DFT results

At the LDA level, a 2D form of NbMoSe2Te2 [Cm, No. 8] (2 monolayers) shows a calculated bandgap energy of 0.0 eV. According to r2SCANh, BeZnGe2As4 [C2] has a calculated bandgap energy of 1.4 eV. According to HSE03+SOC, the (100) surface plane of MgPt2Al intermetallic [I4/mmm, No. 139] (film 4.1 angstroms in thickness) has a calculated bandgap energy of 0.0 eV. At the PBEsol level, the (11-20) surface plane of BaIrNiCu intermetallic [R3m, No. 160] (film 6.3 angstroms in thickness) shows a calculated bandgap energy of 0.0 eV. At the WC level, Mo6SbAs [Pm-3] shows a calculated bandgap energy of 0.0 eV. According to PBEsol+DMFT, the (100) surface of SrFeCoSi2 [I-4m2] (5.9 Å film) has a calculated bandgap energy of 0.0 eV. At the HISS level, Ti5Rh4Pd [P4/mmm] shows a calculated bandgap energy of 0.0 eV. At the PBEsol level, the (001) surface plane of Fe2Ni intermetallic [Cmcm, No. 63] (film 6.8 angstroms in thickness) shows a calculated bandgap energy of 0.0 eV. According to HSE06, a (110) slab of Co3Pt2Al intermetallic (~8 Å slab cut parallel to the {110} planes of the tetragonal parent structure) has a calculated bandgap energy of 0.0 eV. At the HSEsol+SOC level, La2Os4Ga3CuC2 [I4mm, No. 107] shows a calculated bandgap energy of 0.0 eV. According to HSE06, the (11-20) surface plane of KPF6 [R-3, No. 148] (film 11.0 angstroms in thickness) (remark: doubtful) has a calculated bandgap energy of 9.6 eV. According to PBEsol, Rb2Na2Pb4SbAs3 [Cm, No. 8] has a calculated bandgap energy of 0.3 eV.